DFT results

formula & system & functional & remark & result \\
\hline
Al(N(CH3)2) adsorbed on Al/Rh-terminated RhAl(110) precovered with 11.9 Al per nm² & 1.01 nm² cell & RPBE//rev-vdW-DF2 & the same calculation in rev-vdW-DF2 missed its lab check on clean surfaces & formation energy taking Al(s), CH$_4$(g), NH$_3$(g) and H$_2$(g) as the reference states 1.47 eV; adsorption energy penalty vs. the clean surface (positive = weaker binding) 0.71 eV \\
a shorted capacitor of polar (Pca21) Hf0.5Zr0.5O2 (001) between Mo(110) electrodes & 8 cation planes thick, ordered alloy, bcc Mo strained to fit the film, abrupt single-domain model, polarization counted from cubic fluorite, with Ru in place of the metal of the electrode's first plane at its top interface, polarized away from the top interface & TASK on r2SCAN+rVV10 geometries & the same calculation in HSE06 missed its lab check & electron injection barrier at the electrode from which the polarization points away 2.20 eV; electron injection barrier at the electrode to which the polarization points 1.80 eV; hole barrier Φ$_h$ at the interface with negative bound polarization charge 3.12 eV; hole Schottky barrier height with polarization pointing toward the interface 3.52 eV \\